First-principles data

HSE06 hybrid DFT gives Zr2Ta3Ge4(010) surface in No. 14 (6.9 Å film) a calculated bandgap of 0.00 eV.

HSE06 hybrid DFT predicts that Ga2AlAs3 in R3 has a calculated widest band gap in the vicinity of the Fermi level of 1.559 eV and a calculated HOMO-LUMO energy gap ΔEHL of 1.559 eV.

DFT-LDA predicts that MgNi2In4(10-11) surface in No. 166 (11.1 Å film) has a workfunction of 4.15 eV.

HSE06 hybrid DFT predicts that Nb3SiN(110) surface in No. 63 (6.3 Å film) has a mean density of states in a window of roughly ±0.2 eV centred on EF of 0.405 states/eV per atom.

DFT-LDA predicts that the (001) surface of CuMoO4-III in P-1 (17.4 Å film) (remark: not the ground state; doubtful: the run may have ended in a false, metastable or unconverged electronic or spin state) has a magnetic moment per atom of 0.00 μB per atom.

r2SCAN meta-GGA gives Nb24Te7Br in R3 (close pair) (remark: doubtful) a defect–defect interaction energy (negative if attractive) of -0.003 eV.

BEEF-vdW predicts that Au7Ag5(010) surface in No. 12 (4.3 Å film) (remark: doubtful: it includes the strain energy of another functional's geometry) has a specific surface energy of 0.87 J/m².

AK13 predicts that Al2Ga3N3As2 in No. 5 has an electron effective mass m* of 0.18 mₑ.

PET-MAD-S 1.6 (machine-learned potential) gives TaRh2 in No. 63 a formation enthalpy of -0.57 eV/atom.

HSE06 hybrid DFT gives the (110) surface of Sc2NbZn in P4/mmm (8.7 Å film) a workfunction of 3.80 eV.

HSE06 hybrid DFT gives Au3Bi3In2 in No. 47 a calculated bandgap of 0.00 eV.

r2SCAN+rVV10 gives substitutional Pb on the In site (Pb_In) (site 1 of 2) in YSc2In3Se6 in No. 12 (1 in 9) a total spin magnetic moment of the cell of 0.998 μB and a maximum site-projected spin moment of 0.290 μB.

HSE06 hybrid DFT predicts that neutral interstitial Mn (Mn_i) in MnCr2S4 in No. 2 (28-atom cell) (remark: doubtful: the moment doesn't fit the electron count, so bands are partly filled on this k-mesh) has a calculated widest band gap in the vicinity of the Fermi level of 0.669 eV, a calculated HOMO-LUMO energy gap ΔEHL of 0.000 eV, a total spin magnetic moment of the cell of 3.5 μB and a maximum site-projected spin moment of 4.301 μB.

r2SCAN meta-GGA predicts that Mg8FePt11Pd8 in Cm has a cell length a of 12.66 Å, a b lattice parameter of 8.034 Å and a c-axis lattice parameter of 8.568 Å.

HSE06 hybrid DFT predicts that VHfTaC3 in I4mm has a mean density of states in a window of roughly ±0.2 eV centred on EF of 0.388 states/eV per atom.

DFT (PBEsol) predicts that neutral interstitial Sn (Sn_i) in AuInSn in No. 8 (36-atom cell, from the pure elements) has a formation energy of 1.40 eV.

vdW-DF-cx gives Heusler Co2MnGa(110) surface in No. 225 (4.0 Å film) a workfunction of 4.51 eV.

r2SCAN+SOC gives a neutral Cu-site vacancy (V_Cu) in YCu2Ga2 in No. 139 (25-atom cell) a mean density of states in a window of roughly ±0.4 eV centred on EF of 0.495 states/eV per atom.

HSE06 hybrid DFT gives the (11-20) surface of Na4CdAs2 in R-3m (10.2 Å film) an ionisation energy of 3.94 eV.

DFT (PBEsol) gives Hf3SiN in No. 63 (remark: without LO-TO splitting) an ω_max(Γ) of 594 cm-1.

DFT (PBEsol) gives substitutional Pd on the Al site (Pd_Al) in CaF2-type PtAl2 (1 in 16) a mean density of states in a window of roughly ±0.4 eV centred on EF of 0.400 states/eV per atom.

r2SCAN meta-GGA predicts that CaPd4In2(101) surface in No. 140 (11.6 Å film) has an average nearest-neighbor distance of 2.721 Å, a height difference between the highest and lowest nuclei in the film of 11.09 Å and a shortest interatomic distance d_min of 2.622 Å.

DFT-LDA predicts that a sheet of TiMnS4 in No. 10 (1 layer) (remark: doubtful: it includes the strain energy of another functional's geometry) has a formation enthalpy of -0.93 eV/atom.

MS-PBEl gives Co2Se3(0001) surface in No. 167 (5.2 Å film) (remark: doubtful: it includes the strain energy of another functional's geometry) a specific surface energy of 0.66 J/m².